First-principles data

Within r²SCAN+rVV10, Tl2AgPbBr5 [Cmc21, No. 36] is found to have an Ag–Br nearest-neighbor distance of 2.61 Å, a Pb–Br nearest-neighbor distance of 3.02 Å and a Tl–Br nearest-neighbor distance of 3.24 Å.